## iridium (Ir) (Fm$\bar{3}$m, cubic), Sb_Ir at the (111) intrinsic stacking fault
RPBE on r²SCAN geometries results
remark: not checked against measurements
E$_{seg}$ at the site nearest the fault plane, negative for binding: -0.248 eV

## initially bare (100)-oriented MgO after a surface uptake of 8.5 × 10¹⁴ HF/cm², surface area of 1.41 nm² per cell
r²SCAN+rVV10 results
remark: a rebuilt layer, which a real surface needn't reach; from a provisional projection
baseline mean ICOHP per surviving O–Mg back bond, prior to modification, surface O that goes on to bond 1 added H: -1.43 eV
average O-Mg back-bond ICOHP after surface modification (unbroken bonds, surface O with 1 added H): -1.28 eV

## otherwise hydrogen-terminated Si(110) surface, reaction Cl* + H* → HCl(g) (recombinative desorption) at two bonded surface atoms (Ge-Cl and Ge-H), A = 1.25 nm² per surface cell
rev-vdW-DF2//r²SCAN+rVV10 results
remark: not checked against measurements
E$_{rxn}$ to fully separated products: 1.87 eV
ΔE(ads. products), pre-desorption reaction energy: 1.62 eV
E$_{des}$ of the gaseous product: 0.25 eV

## gas-phase reaction Si(NMe2)3(NEtMe) → Si(NMe2)2(NEtMe) + NMe2
a collision-limit estimate on PBE0-D3(BJ) results
remark: not checked against measurements
upper bound on log10(k∞/s⁻¹) at 200 °C: -22.1
upper bound on log10(k∞/s⁻¹) at 300 °C: -14.6
upper bound on log10(k∞/s⁻¹) at 400 °C: -9.4

## single copper adatom on Ru(0001) whose surface layer is a quarter W
PBEsol results
remark: not checked against measurements; the added element's arrangement is assumed
E$_d$ (hopping, easiest direction): 0.163 eV

## Si-O bond breaking by H$_2$O$_2$(aq), without O-O scission, in SiO$_2$ modeled as a Si(OSiH$_3$)$_2$F-OSiH$_3$ cluster, 3 added explicit waters, c(etchant) = 1 mol/L, along the associative path
PBE0-D3(BJ)/SMD//B3LYP-D4 results
remark: this method missed its lab check; the change with temperature is unreliable
common logarithm of the transition-state theory (TST) rate per bond per second in 1 molar etchant at 80 °C: -1.5

## interstitial oxygen near the SiO$_2$/Si(110) heterointerface, 7.9 Å into the Si from interface 1, bonded to 2 Si at charge 0
HSE06 results
remark: one site in one model; shallow levels aren't counted
Fermi-level-independent charge state within the band gap of Si: 0.00 e

## HF-aided breaking of the Si-F bond of Si(OH)$_2$F-F by H2O under aqueous conditions, 3 added explicit waters, c(etchant) = 1 mol/L, along the associative path
ωB97M-V/C-PCM//B3LYP-D4 results
remark: this method missed its lab check
overall free-energy barrier ΔG‡ (25 °C, largest climb from the reactants or any earlier minimum): 70.5 kJ/mol
common logarithm of the transition-state theory (TST) rate per bond per second in 1 molar etchant at 25 °C: 0.4